Calculated properties

| crystal | symmetry | case | method | remark | result | measured |
|---|---|---|---|---|---|---|
| LiTlO | R3̄m, #166 | - | rev-vdW-DF2 | - | V/N 15.5 Å3/atom | - |
| ZrNi₂As₂ | P3̄m1, #164 | - | PET-OMat-S (machine-learned potential) | - | V/N 16.3 Å3/atom | - |
| TaVMoRu | F-43m | - | r2SCAN meta-GGA | - | EPC constant λ 0.232; 300 K electron mean free path 15.49 nm | - |
| SrAg₂SeTe | P3m1, #156 | - | TASK | - | hole conductivity effective mass (directional harmonic mean) 0.401 m₀ | - |
| AuHg₂BSe₂S₂ | Pmn2₁, #31 | - | DFT (PBEsol) | - | hole conductivity effective mass (directional harmonic mean) 0.513 m₀; isotropic shear modulus μ (Hill approximation) 19.64 GPa; Hill-averaged Young's modulus 52.69 GPa; VRH Poisson's ratio 0.342; speed of sound (longitudinal, polycrystalline) 3.207 km s⁻¹ | - |
| Lu₃Al | Pm3̄m, #221 | - | PET-OMAD-S (machine-learned potential) | - | isotropic shear modulus μ (Hill approximation) 42.55 GPa; Hill-averaged Young's modulus 105.8 GPa; single-crystal elastic constant C11 119.7 GPa; single-crystal elastic constant C12 43.25 GPa; single-crystal elastic constant C44 45.72 GPa; VRH Poisson's ratio 0.243 | - |
| ordered Sr₀.₅Ca₀.₅B₂C₂ | I422, #97 | - | Hartree-Fock | doubtful: it includes the strain energy of another functional's geometry | alloy formation enthalpy from the I4/mcm parent compounds CaB₂C₂ and SrB₂C₂ 9.840 meV atom⁻¹ | - |
| CaZnAl | Imma, #74 | - | r2SCAN meta-GGA | - | density 3.624 g/cm^3; mean nearest-neighbour distance 2.929 Å; lattice parameter along the a axis 5.559 Å; b 5.594 Å; c-axis length 7.804 Å; ⟨d⟩ from the Ca site to its 16 NNs 3.294 Å | - |
| SrPt₂Al₉ | P6/mmm, #191 | - | HSE06 hybrid DFT | - | density of states within about 0.4 eV of the Fermi energy 0.291 states/eV per atom; isotropic shear modulus μ (Hill approximation) 46.73 GPa; Hill-averaged Young's modulus 119.4 GPa; single-crystal elastic constant C11 165.2 GPa; single-crystal elastic constant C12 88.57 GPa; single-crystal elastic constant C13 45.28 GPa | - |
| NaLiZnSiSe₄ | Pc, #7 | - | r2SCAN meta-GGA | doubtful | hole conductivity effective mass (directional harmonic mean) 1.434 m₀ | - |
| Ag2AuTlTiS4 | P-42m | - | vdW-DF-cx | - | hole conductivity effective mass (directional harmonic mean) 0.598 m₀ | - |
| rhombohedral LiNbO₃ | R3c, #161 | at 3 GPa | HSE06 hybrid DFT | - | calculated band-gap energy 5.14 eV | LiNbO3 (R3c) at ambient pressure: optical gap = 3.7 eV (298 K) |
| MgZnTe2 | Pmn21 | - | DFT-LDA | - | ΔE_f -0.52 eV/atom | - |
| CoNi₂Ga₃ | P4/mmm, #123 | at 6 GPa | HSE06 hybrid DFT | - | V/N 11.5 Å3/atom | - |
| Rb₃WO₃F₃ | R3, #146 | +3% shear strain between [1-100] and [11-20] | r2SCAN+D3(BJ) | - | average electronic part of the relative permittivity 2.410; isotropically averaged refractive index n(λ → ∞) 1.552 | - |
| Cr₂InB₂ | Cmmm, #65 | - | HSE06 hybrid DFT | - | calculated band-gap energy 0.00 eV | - |
| CaZrN₂ | R3̄m, #166 | at 4.5 GPa | HSE06 hybrid DFT | - | calculated band-gap energy 1.38 eV | - |
| MgLi₂SiTe₄ | I4̄2m, #121 | - | DFT (PBEsol) | - | min. optical phonon freq. at Γ (imag. as negative) 41.85 cm^-1; average electronic part of the relative permittivity 6.509; isotropically averaged refractive index n(λ → ∞) 2.551 | - |
| layered perovskite Sr₂VO₄ | - | +3% biaxial strain in the (001) plane | DFT (PBEsol) | - | net magnetic moment μ 0.12 μB per atom | - |
| NbIr | P4/mmm | +1.6% biaxial strain in the (110) plane | HSE06 hybrid DFT | - | calculated band-gap energy 0.00 eV | unstrained NbIr (phase not stated): band gap = 0 eV (a metal, no gap) |
| InGa₂SbAs₄ | Pmm2, #25 | - | r2SCAN+SOC | - | density of states within about 0.2 eV of the Fermi energy 0.234 states/eV per atom | - |
| fergusonite LaNbO₄ | - | +2% biaxial strain in the (010) plane, other dimensions held | DFT (PBEsol) | - | strain energy E_s 10.71 meV atom⁻¹; average in-plane normal stress (+ tensile, − compressive) 5.938 GPa | - |
| rhombohedral Bi2Se3 | R-3m | +2.4% uniaxial strain along [11-20], other dimensions held | HSE06+D3(BJ) | - | calculated lowest direct band-gap energy E_dir 0.575 eV; strain energy E_s 4.604 meV atom⁻¹; uniaxial stress σ (positive in tension) 2.201 GPa | unstrained Bi2Se3 (R-3m): band gap = 0.29 eV |
| Ir₇Cu | Fm3̄m, #225 | - | r2SCAN meta-GGA | - | ρ(300 K) 13.9 μΩ-cm | - |